Computed values

According to WC, SrBa<sub>2</sub>Na<sub>3</sub>AsSb<sub>2</sub> in Amm2 (remark: doubtful: it includes the strain energy of another functional's geometry) has an energy of formation of -0.9 eV per atom. According to MACE-MPA-0 (machine-learned potential), Ni<sub>6</sub>Ti<sub>2</sub>Hf<sub>3</sub>Mg in Immm has an energy of formation of -0.4 eV per atom. According to r2SCAN, Cu<sub>4</sub>Ti<sub>3</sub>Si<sub>2</sub> in P-62m has an energy of formation of -0.4 eV per atom. According to PBEsol, Ni<sub>3</sub>Ge<sub>2</sub> in Pmma has an energy of formation of -0.4 eV per atom. According to HSE06, Co<sub>9</sub>WTa<sub>2</sub> in P-3m1 (remark: doubtful: it includes the strain energy of another functional's geometry) has an energy of formation of 0.3 eV per atom. According to MACE-MPA-0 (machine-learned potential), Cd3Hg2SeTe4 in Imm2 has an energy of formation of -0.4 eV per atom. At the AM05 level, ordered RuGe<sub>0.2</sub>Si<sub>0.8</sub> in P4/mmm (remark: doubtful: it includes the strain energy of another functional's geometry) shows an energy of formation of -0.6 eV per atom. At the PBEsol level, MnAu4Ag in P4/mmm (remark: not the ground state) shows an energy of formation of 0.0 eV per atom. According to r²SCAN+rVV10, a 2D sheet of SnNiTiS<sub>3</sub> in P2<sub>1</sub>/m (1L nanosheet) has an energy of formation of -0.9 eV per atom. At the r2SCAN level, Al<sub>2</sub>Pt<sub>4</sub>LaMg in R-3m shows an energy of formation of -1.1 eV per atom. At the LDA level, Mg3Au2Zn in P4/mmm (remark: doubtful: it includes the strain energy of another functional's geometry) shows an energy of formation of -0.4 eV per atom. At the AM05 level, RuV<sub>3</sub>Te<sub>6</sub> in R-3 (remark: not the ground state; doubtful: it includes the strain energy of another functional's geometry) shows an energy of formation of -0.2 eV per atom. According to LDA, ordered TiBr<sub>0.5</sub>Cl<sub>1.5</sub>I in Pm (remark: doubtful: it includes the strain energy of another functional's geometry) has an energy of formation of -1.8 eV per atom. At the PBEsol level, YCaS<sub>2</sub> in P4/mmm shows an energy of formation of -2.2 eV per atom. At the LDA level, FeSi2 in Cmce (remark: doubtful: it includes the strain energy of another functional's geometry) shows an energy of formation of -0.6 eV per atom. Experimentally, it has a formation enthalpy of -19.4 kcal/mol (β-lebeauite, 298 K). At the HSE06 level, ordered Cs<sub>0.5</sub>Rb<sub>0.5</sub>LaO<sub>2</sub> in P-6m2 shows an energy of formation of -2.6 eV per atom.